Cu replacing Ag in BiAgLa$_{2}$ [P4/mmm, no. 123] (substituted fraction x = 1/8) was studied in DFT-HSE06 (remark: doubtful: it includes the strain energy of another functional's geometry), where its substitution energy E$_{sub}$ equals 0.42 eV.

Ge substituting for Al in Pd2CuAl4 [P4/mmm] (1 in 16) was studied in r2SCAN+SOC, where its substitution energy E$_{sub}$ equals 1.06 eV.

Within rev-vdW-DF2, Sr substituting for Ba in BaPdAuGe2 [Cmme] (1 in 6) (remark: doubtful: it includes the strain energy of another functional's geometry) is found to have a substitution energy E$_{sub}$ of 0.00 eV.

Within BLYP, Pb substituting for Sn in SnGe2Si2 [P-1] (1 in 6) (remark: doubtful: it includes the strain energy of another functional's geometry) is found to have a substitution energy E$_{sub}$ of 0.51 eV.